Computed values

bare (0001) surface of θ-TaN ending in an Ta layer, ordered monolayer of the phosphonic acid C12H27O3P (R-PO(OH)2 → RPO3H* + ½ H2, R = dodecyl), molecular coverage 3.84 nm⁻², 2 per periodic cell
functional: r2SCAN+rVV10 on rev-vdW-DF2 geometries
remark: not checked against measurements; the uncoated surface has a lower, rebuilt form; a head's P has sunk onto the metal, so it's no plain phosphonate; a packing with broken molecules is lower, so the layer may not last; a proton has passed between the heads, so the equation gives their average form
per-molecule reaction energy ΔE_r (from the uncoated surface and gaseous reactant, ΔE_r < 0 favorable): -4.34 eV

clean rutile TiO₂ (110) surface, ordered monolayer of the thiol C6HF5S (R-SH → RS* + H*, R = pentafluorophenyl, H* on a surface anion), molecular coverage 2.61 nm⁻², 1 per periodic cell
functional: BEEF-vdW on rev-vdW-DF2 geometries
remark: not checked against measurements; sensitive to the slab's thickness
per-molecule reaction energy ΔE_r (from the uncoated surface and gaseous reactant, ΔE_r < 0 favorable): -0.71 eV

clean monoclinic ZrO₂(001), ordered monolayer of the alcohol C10H5F17O (R-OH → RO* + H*, R = 1H,1H,2H,2H-perfluorodecyl, H* on a surface anion), molecular coverage 1.86 nm⁻², 1 per periodic cell
functional: r2SCAN+rVV10 on rev-vdW-DF2 geometries
remark: not checked against measurements; the surface may rebuild to a lower form; the reference surface relaxed to a lower form
per-molecule reaction energy ΔE_r (from the uncoated surface and gaseous reactant, ΔE_r < 0 favorable): -3.17 eV

bare tetragonal SrTiO3(001), SrO-ended, ordered monolayer of the sulfonic acid C18H38O3S (R-SO3H → RSO3* + H*, R = octadecyl, H* on a surface anion), 3.3 molecules per nm², 1 per cell
functional: BEEF-vdW on rev-vdW-DF2 geometries
remark: not checked against measurements
per-molecule reaction energy ΔE_r (from the uncoated surface and gaseous reactant, ΔE_r < 0 favorable): -3.92 eV

bare rutile SnO2(110), ordered monolayer of the carboxylic acid C3H6O2 (R-COOH → RCOO* + H*, R = ethyl, H* on a surface anion), 4.66 molecules per nm², 2 per cell
functional: BEEF-vdW on rev-vdW-DF2 geometries
remark: not checked against measurements; sensitive to the slab's thickness; not every molecule is bonded to the surface; protons moved, so the layer isn't quite the equation's product
per-molecule reaction energy ΔE_r (from the uncoated surface and gaseous reactant, ΔE_r < 0 favorable): -1.64 eV

adsorbate-free TiN(100), ordered monolayer of the phosphonic acid C12H24F3O3P (R-PO(OH)2 → RPO3H* + ½ H2, R = 12,12,12-trifluorododecyl), molecular coverage 3.74 nm⁻², 1 per periodic cell
functional: optB88-vdW on rev-vdW-DF2 geometries
remark: not checked against measurements
per-molecule reaction energy ΔE_r (from the uncoated surface and gaseous reactant, ΔE_r < 0 favorable): -4.58 eV

bare MgO(100), ordered monolayer of the carboxylic acid C5H10O2 (R-COOH → RCOO* + H*, R = butyl, H* on a surface anion), 3.79 molecules per nm², 1 per cell
functional: optB88-vdW on rev-vdW-DF2 geometries
remark: not checked against measurements
per-molecule reaction energy ΔE_r (from the uncoated surface and gaseous reactant, ΔE_r < 0 favorable): -1.89 eV

Ir(111) (clean surface), ordered monolayer of the carboxylic acid C13H23F3O2 (R-COOH → RCOO* + ½ H2, R = 12,12,12-trifluorododecyl), molecular coverage 3.93 nm⁻², 1 per periodic cell
functional: BEEF-vdW on rev-vdW-DF2 geometries
remark: not checked against measurements; a thicker slab probably binds a little more strongly
per-molecule reaction energy ΔE_r (from the uncoated surface and gaseous reactant, ΔE_r < 0 favorable): -1.32 eV

pristine (0001) surface of hexagonal La₂O₃, ordered monolayer of the amine C8H19N (R-NH2 → RNH2*, R = octyl), molecular coverage 4.99 nm⁻², 2 per periodic cell
functional: rev-vdW-DF2
remark: not checked against measurements
per-molecule reaction energy ΔE_r (from the uncoated surface and gaseous reactant, ΔE_r < 0 favorable): -1.01 eV
area-normalized reaction energy with respect to the uncoated substrate and the vapor (negative values favorable): -5.0 eV/nm²

Ag(111) (clean surface), ordered monolayer of the phosphonic acid C6H6F9O3P (R-PO(OH)2 → RPO3H* + ½ H2, R = 1H,1H,2H,2H-perfluorohexyl), molecular coverage 2.78 nm⁻², 1 per periodic cell
functional: r2SCAN+rVV10 on rev-vdW-DF2 geometries
remark: not checked against measurements
per-molecule reaction energy ΔE_r (from the uncoated surface and gaseous reactant, ΔE_r < 0 favorable): -1.80 eV
surface work function prior to functionalisation: 4.53 eV

Pt(111) (clean surface), ordered monolayer of the sulfonic acid C10H5F17O3S (R-SO3H → RSO3* + ½ H2, R = 1H,1H,2H,2H-perfluorodecyl), molecular coverage 2.5 nm⁻², 1 per periodic cell
functional: r2SCAN+rVV10 on rev-vdW-DF2 geometries
remark: not checked against measurements
per-molecule reaction energy ΔE_r (from the uncoated surface and gaseous reactant, ΔE_r < 0 favorable): -1.38 eV
surface work function prior to functionalisation: 5.84 eV

bare Au(111), ordered monolayer of the phosphonic acid C10H6F17O3P (R-PO(OH)2 → RPO3* + H2, R = 1H,1H,2H,2H-perfluorodecyl), 2.29 molecules per nm², 1 per cell
functional: rev-vdW-DF2
remark: not checked against measurements; without the herringbone reconstruction
per-molecule reaction energy ΔE_r (from the uncoated surface and gaseous reactant, ΔE_r < 0 favorable): 0.56 eV
area-normalized reaction energy with respect to the uncoated substrate and the vapor (negative values favorable): 1.3 eV/nm²
surface work function prior to functionalisation: 5.48 eV

bare α-Al2O3(0001), ordered monolayer of the thiol C18H38S (R-SH → RS* + H*, R = octadecyl, H* on a surface anion), 2.56 molecules per nm², 1 per cell
functional: BEEF-vdW on rev-vdW-DF2 geometries
remark: not checked against measurements
per-molecule reaction energy ΔE_r (from the uncoated surface and gaseous reactant, ΔE_r < 0 favorable): -2.39 eV

Rh(111) (clean surface), ordered monolayer of the phosphonic acid C4H11O3P (R-PO(OH)2 → RPO3H* + ½ H2, R = butyl), molecular coverage 3.22 nm⁻², 1 per periodic cell
functional: BEEF-vdW on rev-vdW-DF2 geometries
remark: not checked against measurements
per-molecule reaction energy ΔE_r (from the uncoated surface and gaseous reactant, ΔE_r < 0 favorable): -1.26 eV
surface work function prior to functionalisation: 5.37 eV

adsorbate-free β-phase Mo₂N(001), ordered monolayer of the thiol C12H26S (R-SH → RS* + ½ H2, R = dodecyl), molecular coverage 5.54 nm⁻², 1 per periodic cell
functional: optB88-vdW on rev-vdW-DF2 geometries
remark: not checked against measurements; r2SCAN+rVV10's magnetism here may be an artefact; the uncoated surface has a lower, rebuilt form
per-molecule reaction energy ΔE_r (from the uncoated surface and gaseous reactant, ΔE_r < 0 favorable): -3.35 eV

OH-saturated 4H-SiC(0001), each outermost Si carrying one OH, ordered monolayer of the aminosilane C6H17NSi (O-H* + R-SiMe2(NMe2) → O-SiMe2R* + HNMe2, R = ethyl), molecular coverage 2.04 nm⁻², 1 per periodic cell
functional: r2SCAN+rVV10 on rev-vdW-DF2 geometries
remark: not checked against measurements; on the hexagonally stacked one of this polytype's two terraces
per-molecule reaction energy ΔE_r (from the uncoated surface and gaseous reactant, ΔE_r < 0 favorable): -0.57 eV